We ran vdW-DF-cx on CuCoF4 [Cmmm, orthorhombic] (1:1 superlattice) (remark: doubtful: the run may have ended in a false, metastable or unconverged electronic or spin state) and found that its magnetization M is 0.6 μB per atom.

When IrHf [P4/mmm, tetragonal] is calculated with optB88-vdW, the mean density of states in a window of roughly ±0.4 eV centred on EF is 0.768 states/eV per atom.

We ran PET-OMAD-S (machine-learned potential) on AuRbC2 [P42/mmc, tetragonal] and found that its ΔHf is 0.3 eV/atom.

When Mn4ZrLa [F-43m, cubic] (1:1 superlattice) is calculated with RPA@PBEsol (remark: doubtful: it includes the strain energy of another functional's geometry), the ΔHf is 0.2 eV/atom.

We ran WC on TaNbPd [P4/mbm] (1 + 1 superlattice) and found that its mean density of states in a window of roughly ±0.4 eV centred on EF is 0.951 states/eV per atom.

When Ga2Au2Ba [P4/nmm, tetragonal] is calculated with HSE06 (remark: doubtful: it includes the strain energy of another functional's geometry), the ΔHf is -0.6 eV/atom.

We ran r2SCAN on FeHf6Se2 [P-62m, hexagonal] and found that its volume per atom is 19 A^3/atom.

When ScInTe2 [P-6m2] (2 + 2 superlattice) is calculated with optPBE-vdW, the volume per atom is 33 A^3/atom.

We ran LDA on Ti4CrWAl4 [P4/m] and found that its mean density of states in a window of roughly ±0.4 eV centred on EF is 0.758 states/eV per atom, its spin polarisation near the Fermi level is -15.43 % and its maximum site-projected spin moment is 2.804 μ_B.

When Nb3Hf3Si2 [R32, rhombohedral] (1:1 superlattice) is calculated with MACE-MPA-0 (machine-learned potential), the ΔHf is -0.4 eV/atom.

We ran PET-OMat-S (machine-learned potential) on Sc6BC [P2/c, monoclinic] (2:2 superlattice) and found that its bulk modulus B is 57 GPa.

We ran PBEsol on AuAgSr2Ba2O4F2 [Cm, monoclinic] (2:2 superlattice) and found that its G_VRH is 12.26 GPa, its VRH Young's modulus is 33.98 GPa, its maximum zone-centre phonon frequency ω_max of the modelled cell is 591.6 cm^-1, its isotropic Poisson ratio (VRH) is 0.386, its isotropic aggregate VP is 3.363 km/s and its S-wave velocity of the polycrystalline material is 1.450 km/s.

We ran HSE06 on Hg2CuLa [Cmcm, orthorhombic] and found that its mean density of states in a window of roughly ±0.4 eV centred on EF is 0.539 states/eV per atom.

When FeV2 [I4/mmm, tetragonal] is calculated with LDA, the volume per atom is 11 A^3/atom.

When SrPtSnSiGe [P4mm] (2 + 2 superlattice) is calculated with PET-OMAD-S (machine-learned potential), the ΔHf is -0.7 eV/atom.

We ran r2SCAN+SOC on AuPtBa2 [R3m, rhombohedral] and found that its calculated energy gap is 0.0 eV.

When Sn2Ge2SPoTe2 [Fmm2, orthorhombic] (1:1 superlattice) is calculated with PBEsol, the volume per atom is 28 A^3/atom.

When Al2CuLiS4 [I-4, tetragonal] is calculated with r2SCAN, the electron band mass is 0.42 mₑ.

When Li2TaNbO4 [P-6m2] (3 + 3 superlattice) is calculated with PBEsol, the volume per atom is 9 A^3/atom.

When Zn4EuBaSi3Ge [Amm2, orthorhombic] (1:1 superlattice) is calculated with MGGAC, the magnetization M is 0.7 μB per atom.

We ran TASK on RuSc2 [P4/mmm, tetragonal] and found that its mean density of states in a window of roughly ±0.4 eV centred on EF is 0.744 states/eV per atom.

We ran PBEsol on Pd3TaMg2 [P4/mmm, tetragonal] and found that its ΔHf is -0.6 eV/atom.

When Mo3MnIn2C2 [P3m1] is calculated with HLE17, the calculated energy gap is 0.0 eV.

When La4MgAgPb2 [P4/mmm] (1 + 1 superlattice) is calculated with r2SCAN, the mean density of states in a window of roughly ±0.4 eV centred on EF is 0.822 states/eV per atom.